Relaxed structures from a DFT study of an ordered monolayer of the carboxylic acid C13H26O2 (R-COOH → RCOO* + H*, R = dodecyl, H* on a surface anion) on bare α-Al2O3(0001)

They can include metastable forms, forms that only their symmetry keeps from distorting, and reference structures, such as a clean host or a free molecule. Many lattices were held, and may come from another functional. Learned potentials proposed many of the starting structures, and made any amorphous part.

A slab (16 Al, 13 C, 26 H and 26 O atoms), relaxed in rev-vdW-DF2 with the first 10 atoms held:
81
Lattice="2.6948 7.7793 0 -4.4914 1.5559 0 0 0 42" pbc="T T F"
Al -4.49 1.556 1
Al -0.897 4.668 1
O -1.574 0.59 1.137
O -3.192 2.625 1.137
O -0.621 3.009 1.137
O -2.472 5.258 1.137
O 0.401 5.737 1.137
O -1.519 7.677 1.137
Al -3.592 4.149 2.002
Al 0.001 7.261 2.002
Al -1.794 2.07 2.301
Al 1.797 5.191 2.301
O -0.213 1.608 3.304
O -2.197 3.655 3.289
O 0.608 4.041 3.276
O -1.115 6.301 3.287
O 1.403 6.793 3.309
O -0.271 8.722 3.332
Al -0.903 4.676 4.154
Al 2.692 7.774 4.228
Al 0.899 2.601 4.614
Al 0.007 7.257 4.653
O -2.267 5.119 5.443
O 0.264 5.604 5.448
O -0.627 3.173 5.467
O -1.508 7.916 5.52
O -1.366 0.503 5.584
O -3.441 2.547 5.568
Al -1.884 2.098 6.352
Al -2.658 6.731 6.456
Al -0.819 4.604 6.716
Al -4.443 1.543 6.941
O -1.272 6.139 7.504
O -1.892 3.447 7.639
O 0.686 4.224 7.6
O -2.845 1.051 7.704
O 1.592 6.681 7.775
O -0.017 1.563 8.221
Al -0.045 7.131 8.205
Al -3.153 4.388 8.369
H -0.899 1.878 8.529
O -2.385 5.136 9.903
O -0.691 6.675 9.918
C -1.836 6.233 10.295
H 2.033 7.404 10.388
H 0.861 5.326 11.229
C -2.548 7.034 11.356
C 2.31 6.963 11.362
H -1.085 8.627 11.432
H -1.211 1.885 11.525
H 0.336 1.617 12.343
H -2.286 6.568 12.328
C -0.756 1.457 12.442
H 0.557 7.566 12.486
C 1.65 7.735 12.5
H -1.351 4.191 12.791
H 2.006 7.333 13.47
H 0.193 3.806 13.565
H -2.364 2.097 13.749
C -1.265 2.213 13.67
C -0.904 3.699 13.678
H -1.307 6.426 14.147
H -0.847 1.738 14.58
H -2.455 4.353 15.04
C -1.352 4.416 14.953
C -0.919 5.879 15.028
H 0.185 5.942 14.955
H -1.441 8.578 15.447
H -0.949 3.875 15.831
H 0.083 8.182 16.247
C -1.387 6.59 16.298
C -1.015 8.073 16.337
H -2.487 6.488 16.388
H 0.168 1.46 16.741
H -0.961 6.079 17.183
H -2.766 2.665 17.521
C -3.854 2.504 17.598
C -1.496 8.792 17.597
H 1.901 7.101 17.695
H 0.287 1.444 18.517
H -1.049 8.308 18.485
